| Crystal | Symmetry | System | Functional | Remark | Result |
|---|---|---|---|---|---|
| Au2Ca3Sb4Zn2 | P-3m1, no. 164 | - | DFT-r2SCAN | - | electronic density of states near the Fermi level (within about 0.4 eV) 0.126 states/eV per atom |
| BGa3N3P (11-20) surface | P3m1, no. 156 | 7.9 Å thick film | MACE-MPA-0 (machine-learned potential) | - | surface formation energy 1.1 J m⁻² |
| Ag2Ca3Zn | C2/m, no. 12 | Cd_Ag, 1 of 8 replaced | DFT-r2SCAN | - | ΔE_sub -0.1 eV |
| TiNb2Ru6Al3 | Immm | (001) surface, 19.4 Å film | DFT-PBEsol | - | electronic density of states near the Fermi level (within about 0.2 eV) 0.432 states/eV per atom |
| CoPt4Ni4 | I4/mmm | (100) surface, 7.9 Å film | DFT-r2SCAN | - | ⟨dNN⟩ 2.522 angstrom; film thickness t from the outermost nuclear positions 6.583 angstrom; shortest interatomic distance 2.368 angstrom |
| GaSi2Y2 | - | (100)-oriented slab, thickness: approx. 8 Å, indexing: ordered cell, substitution: Lu for outermost Y | HISS | - | computed VBM–CBM gap 0.0 eV |
| FFeO3Te | P2_1/c, no. 14 | - | PBEsol+DMFT | not the ground state | largest screened d-shell local moment in the paramagnetic phase 4.741 μB; max. d-shell μ_inst 4.766 μB |
| Cs2AuCuSe2 | C2/m | - | DFT-HSE06 | - | computed minimum direct band gap 2.498 eV |
| Fe3As | P63/mmc | (10-10) surface, 4.3 Å film | HSE03 | - | electronic density of states near the Fermi level (within about 0.2 eV) 0.361 states/eV per atom; spin polarisation in the vicinity of the Fermi level 4.48 %; maximum atom-resolved spin moment 2.995 μB |
| As2La3P (0 0 1) surface | Immm, no. 71 | 19.3 Å thick film | DFT-PBEsol | - | electronic density of states near the Fermi level (within about 0.2 eV) 0.271 states/eV per atom |
| WPd8 | I4/mmm | (110) surface, 5.8 Å film | DFT-r2SCAN | - | electron work function 4.8 eV |
| GaO3Y | C2/c, no. 15 | Ga_Y[0] (site 1 of 2), supercell size: 40 atoms | LC-ωPBE | - | computed largest energy gap near the Fermi level 10.12 eV; computed occupied-unoccupied gap 10.12 eV |